{"compound": "cubic ZnS", "system": "(1 1 0) face, 15.2 Å film", "method": "DFT-PBEsol", "mean nearest-neighbour (NN) spacing [Å]": 2.290, "extent of the slab's atomic coordinates along the surface normal [Å]": 13.56, "shortest interatomic contact [Å]": 2.246}